compound; symmetry; case; method; remark; result
NbRh2Al; P4/mmm; -; DFT-PBEsol; -; elastic Debye temperature 474.2 K
Zr5In3; P63/mcm; O_i (q = 0) center, 32-site supercell; DFT (LDA); -; density of states within about 0.4 eV of the Fermi level 0.993 states/eV per atom
(110)-oriented BaTiV2O8 surface; C2/m; thickness t = 4.7 Å; hybrid DFT (HSE06); -; electron affinity 4.55 eV
Sr6ZrO8; Fm-3m; S substituting for O (6-fold site), 3.12% S; hybrid DFT (HSE06); -; "theoretical widest gap near the Fermi level 5.018 eV; theoretical gap between filled and empty levels 5.018 eV"
Nb4Rh5As5; I-4; Sb substituting for As (8-fold site), 1 in 15; rev-vdW-DF2; doubtful: it includes the strain energy of another functional's geometry; substitution energy 0.29 eV
RbNaHg2Br6; R-3; -; DFT-PBEsol; -; "elastic constant C33 16.55 GPa; elastic constant C44 3.54 GPa; Poisson's ratio (Hill average) 0.319; longitudinal speed of sound in a polycrystal 1.966 km/s; transverse speed of sound in a polycrystal 1.014 km/s; elastic Debye temperature 102.1 K"
ordered GeSe0.5Te0.5; R3m; ultrathin sheet, layer number N = 1; rev-vdW-DF2; -; energy of formation -0.03 eV/atom
(100)-oriented rubidium calcium chloride surface; P4/mbm; thickness t = 11.1 Å; hybrid DFT (HSE06); -; ionization energy 7.99 eV
HfZrTaS6; P312; Zr_i (q = 0) center, 27-site supercell; OFR2; -; density of states within about 0.4 eV of the Fermi level 0.418 states/eV per atom
Cd3S2Te; P63mc; -; HISS; -; theoretical band gap 1.16 eV
Ba2SiS4; P21/m; neutral S-on-Si antisite, 28-atom cell, from the pure elements; AM05; doubtful: it includes the strain energy of another functional's geometry; defect formation energy 4.26 eV
Sn4Ge3; P1; -; DFT (LDA); -; density of states within about 0.4 eV of the Fermi level 0.123 states/eV per atom